First-principles data

4-layer stack of H-MoTe2 in AbA CaC AcA CaC stacking, sites lettered from the bottom, anions in capitals
functional: rev-vdW-DF2
remark: not checked against measurements; sensitive to the choice of valence shells
binding energy per interface between layers: 23.63 meV/Å²

vitreous MgAl$_{2}$O$_{4}$, one He atom, at one cell's lowest site, centred 2.4 Å from the nearest atom of the undisturbed glass, closest contact He to O 2.46 Å
functional: PBE0-D3(BJ) on r²SCAN+rVV10 geometries
remark: not checked against measurements; a learned potential made the glass
solution energy E$_{sol}$ (gas-phase reference, negative = bound): 0.27 eV

4H-silicon carbide, Mg–B defect pair ($\mathrm{Mg_{Si}}$–$\mathrm{B_{C}}$), on the quasi-cubic site of C and the quasi-cubic site of Si, net spin 1 μB at charge +2 and 2 μB at charge +1
functional: HISS
remark: it has rearranged away from the named sites; one charge is never the lowest (negative U); the same atoms are lower as another defect
configuration-coordinate difference ΔQ between the q = +2 and q = +1 equilibrium geometries: 1.57 amu^½ Å
ΔR$_{max}$ between charge states +2 and +1: 0.18 Å

bare wurtzite ZnO(10-10), ordered monolayer of the phosphonic acid C2H7O3P (R-PO(OH)2 → RPO3H* + H*, R = ethyl, H* on a surface anion), 3.98 molecules per nm², 2 per cell
functional: r²SCAN+rVV10 on rev-vdW-DF2 geometries
remark: not checked against measurements; a proton has passed between the heads, so the equation gives their average form
energy of reaction per attached molecule starting from the unfunctionalised substrate and the gas (negative if downhill): -3.28 eV

one Cr atom on suspended single-layer 1T-SnS$_{2}$ with a closest-spaced pair of V_S, one per face
functional: rev-vdW-DF2 on r²SCAN+rVV10 geometries
remark: the same calculation in r2SCAN+rVV10 missed its lab check; a lower state that displaces an atom of the sheet isn't counted
binding energy at the most stable site, relative to the free atom (positive = bound): 3.70 eV
most favorable site energy, adatom on the perfect sheet as reference: -0.10 eV

vanadium aluminum carbide (P6$_{3}$/mmc, no. 194), Ga substituting for C ($\mathrm{Ga_{C}}$)
functional: DFT-r2SCAN
remark: not checked against measurements
solution energy of Ga relative to bulk Ga and diamond: 5.52 eV

Si adsorbed on Al-terminated Al$_{3}$Ti(110), 1.4 Si atoms/nm², most stable site
functional: RPBE on rescaled rev-vdW-DF2 geometries
remark: the same calculation in rev-vdW-DF2 missed its lab check on pure metals; metastable, as a structure with a displaced host atom lies lower
adsorption energy of Si from solid Si, negative for exothermic adsorption: -0.04 eV

TiF$_{4}$ precursor or reactant on an unpassivated monoclinic HfO$_{2}$($\bar{1}$11) surface, coverage 0.76 per nm², intact
functional: r²SCAN+rVV10
remark: not checked against measurements
adsorption energy, defined as E(adsorbate/surface) − E(surface) − E(free adsorbate): -3.11 eV

Zn2SnO4 (P4122), Li on Zn's site, on the 4a site with 6 O neighbours at a mean 2.12 Å
functional: DD-RSH-CAM
remark: the host's gap may be too wide; this method missed its lab check
(0/-) defect level above the top of the valence band: 1.92 eV
(0/-) defect level below the bottom of the conduction band: 2.86 eV

anatase (titanium dioxide), N–F defect pair ($\mathrm{N_{O}}$–$\mathrm{F_{O}}$), charge +1, spin 1/2, about Cs symmetry, nucleus: Ti with 4 O at 1.85 to 1.93 Å, 1 N at 2.00 Å and 1 F at 2.26 Å, 2.0 Å from the atom with the most spin
functional: DD-PBE0 on HSE06 geometries
remark: this charge is never the stable one
⁴⁷Ti Fermi contact term a$_{iso}$: 4.48 MHz
⁴⁷Ti anisotropic hyperfine coupling b (A∥ = a + 2b): 0.24 MHz
quadrupole coupling constant eQV_zz/h for titanium-47: 37.1 MHz
net spin within the atom's Voronoi cell: -0.020 electrons

the aqueous cleavage of the Ga-As bond of Ga(OH)2(H2O)-AsH2 (a cluster model of GaAs) by HF, 4 further explicit waters, etchant at 1 mol/L, an alternative to the lowest path found, direct path with no adduct
functional: ωB97M-V/SMD//B3LYP-D4
remark: this method missed its lab check; the metal has fewer neighbors than in many solids, so may react far more easily than its film; the metal may hold too few waters; ωB97M-V's barriers on metals are below measured ones
largest free energy barrier at 25 °C measured from the reactants or any preceding minimum: 86.8 kJ mol⁻¹

α-cristobalite SiO$_{2}$(101) surface with 4.9 single silanol groups per nm², band of the Al-C stretch of CH3 bonded to Al (mixed with the antisymmetric Al-O stretch of O bonded to two Al and C; one mode per cell) at the reacting site after the step O-SiMe3* + [AlMe2(OiPr)]2 → O-Al2Me3(OiPr)2* + SiMe4 (earlier: SiMe3(NMe2) binds at O-H and loses NMe2 as HNMe2), 1.6 nm² cell
functional: rev-vdW-DF2
remark: the product may have lower forms
average bond length for the stretching mode: 1.960 Å